At the r2SCAN+rVV10 level, LiVP₂Se₆ (space group C2) shows a volume of 22.8 Å³ per atom.
At the r2SCAN+rVV10 level, Li₃Sb₁₇S₂₇ (space group P1) shows a volume of 24.3 Å³ per atom.